Calculated properties

zinc-blende GaAs, Cl-on-As substitution (Cl_As), neutral, Cl relaxed off-center, defect concentration 1 × 10²⁰ cm⁻³
functional: PBEsol (partly with r2SCAN force constants) + T-matrix and Boltzmann transport
remark: the same calculation in r2SCAN missed its lab check; rough, as an atom is too loosely held to be harmonic
κL reduction at room temperature: 67 %
Δ(1/κ) at room temperature: 56 m K/kW

wurtzite AlN (P63mc, No. 186), P-on-N substitution (P_N), most stable configuration of each charge state
functional: DD-r2SCAN
remark: not checked against measurements
trace of the relaxation volume tensor for q = +2, EF at the VBM: 13.7 Å3
relaxation volume in charge state +2 with the Fermi level at the conduction band minimum: 27.7 Å3
sensitivity of the defect formation energy to biaxial tensile strain in the (001) plane, charge state +2, electron chemical potential at the VBM: -191 meV/%
rate of change of the formation energy with uniaxial-stress tensile strain along [100], q = +2, Fermi energy at the valence band edge, lowest value over orientations: -100 meV/%
maximum strain derivative of the defect formation energy over orientations, uniaxial tension along [100], charge state +2, Fermi level at the VBM: -52 meV/%

TiN(100) (clean surface), reaction Ru(dmbd)(CO)3 → Ru(CO)3* + dmbd* (Ru(dmbd)(CO)3 = tricarbonyl(2,3-dimethylbutadiene)ruthenium) at a full inhibitor layer of butanethiol (bound by BuSH → C4H9S* + ½ H2; 5.6 per nm²), surface cell area 1.78 nm², p = 10 Pa
functional: transition-state theory on rev-vdW-DF2//r2SCAN+rVV10
remark: not checked against measurements; from a constrained structure, not a true saddle; its electronic state is in doubt; the final products' energy is unknown; the inhibitors move aside, over an unknown barrier; the reference layer relaxed to a lower form; with estimated vibrations
log10 of net reaction events per site per second at 150 °C, disregarding competing reactions: -79.3
log10 of net reaction events per site per second at 250 °C, disregarding competing reactions: -64.8
log10 of net reaction events per site per second at 350 °C, disregarding competing reactions: -54.9

wet-etch step in which aqueous OH⁻ cleaves the Ge-H bond of the Ge cluster model Ge(GeH3)2F-H, 3 added explicit waters, c(etchant) = 1 mol/L, along the associative path
functional: ωB97M-V/SMD//B3LYP-D4
remark: this method missed its lab check; no saddle was found, so a constrained structure stands in for it
electronic energy of TS2 (Ge-H bond cleavage) relative to the separated reactants: 33.1 kJ mol⁻¹

gas-phase reaction SnCp2 → SnCp + Cp
functional: PBE0-D3(BJ)
remark: not checked against measurements
reaction enthalpy for bond cleavage at 298 K: 267.4 kJ mol⁻¹
ΔS of reaction at T = 298 K and p = 1 bar: 205 J/(mol K)

free pair of neutral lithium and selenium atoms, lowest state found, E(AB) − E(A) − E(B)
functional: scalar-relativistic MP2
remark: not checked against measurements
pair interaction energy at an interatomic distance of 0.35 Å: 602.7 eV
pair interaction energy at an interatomic distance of 0.4 Å: 443.0 eV
pair interaction energy at an interatomic distance of 0.45 Å: 331.4 eV
pair interaction energy at an interatomic distance of 0.5 Å: 249.1 eV
pair interaction energy at an interatomic distance of 0.6 Å: 142.5 eV
pair interaction energy at an interatomic distance of 0.7 Å: 84.48 eV

gas-phase dissociative ionization e⁻ + HfH(NMe2)2 → HfH(NMe2) + NMe2⁺ + 2 e⁻
functional: r2SCAN-D4//ωB97X-D3(BJ)
remark: not checked against measurements; the spin-orbit correction may lower a closed shell slightly too much; a ground state's spin is unsure; the ion is taken intact, though it has a lower isomer
reaction threshold energy from thermochemistry at 0 K: 12.66 eV

gaseous Mo(SiH3)2Cl4
functional: ωB97X-D3(BJ)
dipole moment: 0.70 D

slab model of the orthorhombic Pca21 Hf0.5Zr0.5O2 (100) surface (free-standing, 6 cation layers), polar axis c, Hf and Zr in alternate planes, 1×2 cell, bare, doped with 2 Y for Hf and 1 O vacancy per 51 Å² cell, dopants in the second cation layer at the face with the lower vacuum level before doping
functional: LDA on r2SCAN+rVV10 geometries
remark: not checked against measurements; the doped film is only metastable
doping reaction energy (reactant: bixbyite Y2O3, by-product: monoclinic HfO2): 0.349 eV per Y
change with doping in E_vac(high) − E_vac(low), with high and low denoting the faces as ranked before doping: 0.36 eV

BF* → B* + F* on Rh(211)
functional: optB88-vdW//rev-vdW-DF2
remark: not checked against measurements
reaction energy with each species adsorbed separately: 0.86 eV

gaseous ZrCl(OH)3, name: chlorotrihydroxozirconium
functional: r2SCAN-D4//ωB97X-D3(BJ)
remark: not checked against measurements; the ion is at best metastable; a dipole-bound anion wouldn't show in this basis
adiabatic electron affinity: 0.07 eV

Na (P63/mmc, No. 194), geometry optimized at the r²SCAN level
functional: DFT-r2SCAN
product of bulk resistivity and electron mean free path for current along a, with constant mean free path: 14.3 ×10⁻¹⁶ Ω m²
ρ₀λ product along c (constant mean free path approximation): 14.3 ×10⁻¹⁶ Ω m²
product of bulk resistivity and electron mean free path ρ0λ (constant λ, conductivity averaged over directions): 14.3 ×10⁻¹⁶ Ω m²